Calculated properties

DFT-LDA run on neptunium monotelluride (110) (space group Fm-3m, no. 225), thickness t = 10.8 Å finished: surface formation energy = 1.2 J/m²
HSE06 hybrid DFT run on La4SiAs2Se (space group P2/m), Bi substituting for Si, 1 in 4 (remark: doubtful: the average over energy may be far from the value at the Fermi level itself, and can even change the other way) finished: N(E) within ~0.4 eV of E_F = 0.160 states/eV per atom
HSE06 hybrid DFT run on ordered Ag2BiSbTe0.5Se3.5 (space group P1, no. 1), middle one of the dopant pairs (remark: doubtful: the cell isn't fully relaxed) finished: calculated largest gap near E_F = 0.561 eV, calculated HOMO-LUMO gap = 0.561 eV, defect pairing energy (negative when pairing is favourable) = -0.093 eV
PET-OMat-S (machine-learned potential) run on ordered Mg1.5Cd0.5Ge (space group Pn-3m, no. 224) finished: formation energy per atom = -0.2 eV/atom
r2SCAN meta-GGA run on UIr2Si2 (100) (space group P4/nmm, no. 129), thickness t = 8.1 Å (remark: not the ground state) finished: N(E) within ~0.2 eV of E_F = 0.756 states/eV per atom, spin polarization near the Fermi level = 32.30 %, largest atomic spin magnetic moment = 2.375 μB
DFT (PBEsol) run on LaRuIn (space group P31m, no. 157), neutral Ru vacancy defect (next to 3 In and 6 La), 27-atom supercell finished: N(E) within ~0.4 eV of E_F = 0.775 states/eV per atom
HSE06 hybrid DFT run on Ni3Ge (space group Pmmn), (100) surface, 8.1 Å film (remark: doubtful: it includes the strain energy of another functional's geometry) finished: surface formation energy = 1.7 J/m²
HSE06 hybrid DFT run on Ac2Cu2O5 (100) (space group C2/m, no. 12), thickness t = 12.7 Å finished: N(E) within ~0.2 eV of E_F = 0.152 states/eV per atom
HSE06 hybrid DFT run on PdAgZn2 (110) (space group Fm-3m, no. 225), thickness t = 8.7 Å (remark: doubtful) finished: N(E) within ~0.2 eV of E_F = 0.290 states/eV per atom
r2SCAN+D3(BJ) run on Bi5SbTe9 (space group P3m1, no. 156), neutral native Sb interstitial, 45-atom supercell finished: maximum host-atom displacement = 0.461 angstrom
PBEsol+D3 run on ordered Mg0.25Zn0.5Hg0.25S0.25Te0.75 (space group Amm2, no. 38) finished: V/N = 28 A^3/atom
DFT-LDA run on Na2Pb2S3 (space group C2/m, no. 12) finished: formation energy per atom = -0.9 eV/atom